Calculated properties

| compound | space group | case | functional | remark | result | experimental value |
|---|---|---|---|---|---|---|
| KCaI2Br | P1, triclinic | (001) biaxial strain, ε∥ = +3%, ε⊥ = 0 | PET-MAD-S 1.6+D3(BJ) (machine-learned potential) | - | energy relative to the unstrained cell 7.760 meV/atom; mean in-plane stress, positive in tension 0.949 GPa | - |
| Li2PdF3Cl | Amm2, orthorhombic | - | PET-MAD-S 1.6 (machine-learned potential) | - | formation energy -2.07 eV per atom | - |
| K2AlH5 | P4/mmm, tetragonal | - | GGA-PBEsol | - | lowest optical phonon at the zone centre (negative if imaginary) 101.7 cm⁻¹ | - |
| BeNaAgSiSe4 | I-4, tetragonal | - | GGA-PBEsol | - | mean electronic relative permittivity 6.945; long-wavelength refractive index (mean over directions) 2.635; birefringence (extraordinary less ordinary index) -0.149 | - |
| BaMg2Au | R3m, rhombohedral | - | MACE-MPA-0 (machine-learned potential) | without LO-TO splitting | highest zone-center phonon frequency 258 cm⁻¹ | - |
| Sc6Sn2O | Fm-3m, cubic | - | r²SCAN | - | formation energy -1.11 eV per atom | - |
| Mg4TiSiO8 | F-43m | - | HSE06+BSE | - | binding energy of the lowest direct exciton 1.847 eV; energy of the lowest bright exciton 4.758 eV; refractive index at 589 nm with excitons 1.861 | - |
| NbW2Si6 | C222, orthorhombic | - | HSE | - | formation energy -0.41 eV per atom | - |
| La5YAl2C2 | I4/mmm, tetragonal | - | GGA-PBEsol | - | formation energy -0.20 eV per atom | - |
| Sr6SnS8 | Fm-3m, cubic | - | DFT-LDA | - | mean electron effective mass 0.35 electron masses | - |
| BaTlSe6I | P-6m2, hexagonal | - | GGA-PBEsol | - | volume 33.4 Å³ per atom | - |
| Cu3Zn | P4/mmm, tetragonal | - | r²SCAN | - | formation energy -0.04 eV per atom | Cu3Zn (phase not stated): formation enthalpy -30.1 kJ/mol (298 K) |
| ordered Mg0.75Cd0.25O | Cmmm, orthorhombic | under 5 GPa pressure | r²SCAN | - | longest distance from Cd to its first shell of neighbours 2.262 Å; change in volume -2.861 % | - |
| orthorhombic vanadium pentoxide | Pmmn, orthorhombic | - | HSE06+D3(BJ) | - | calculated band gap 3.55 eV | band gap 2.17 eV |
| NiSiO3 (nickel metasilicate) | R-3, rhombohedral | - | WC | - | largest spin moment on one atom 1.591 μB | - |
| Sc3PdAl3Si2 | P-62m | - | rSCAN | doubtful: it includes the strain energy of another functional's geometry | formation energy -0.86 eV per atom | - |
| Cs4H3Br | Pmmm, orthorhombic | - | GGA-PBEsol | doubtful | mean electron effective mass 0.60 electron masses | - |
| CsZnTlF4 | I4mm, tetragonal | under uniaxial strain of +3% in the [001] direction | DFT-LDA | - | energy relative to the unstrained cell 1.863 meV/atom; uniaxial stress, positive in tension 1.133 GPa | - |
| YSc2AlO6 | R3, rhombohedral | - | r²SCAN | doubtful | mean electron effective mass 2.02 electron masses | - |
| Sb2OSSe | C2/m, monoclinic | - | rVV10 | - | bulk modulus 29 GPa | - |
| YSc2In3 | P4/mmm, tetragonal | - | r2SCAN+SOC | - | density of states within about 0.2 eV of the Fermi level 0.553 states/eV per atom | - |
| CaF2-type nickel disilicide | - | biaxial ε∥ = -2.25%, (110) plane | GGA-PBEsol | without LO-TO splitting | highest zone-center phonon frequency 367 cm⁻¹ | - |
| half-Heusler MgPdSb | F-43m, cubic | - | GGA-PBEsol | - | volume 20.5 Å³ per atom | - |
| Mg2In3GaO8 | R-3m, rhombohedral | - | GGA-PBEsol | without LO-TO splitting | highest zone-center phonon frequency 607 cm⁻¹ | - |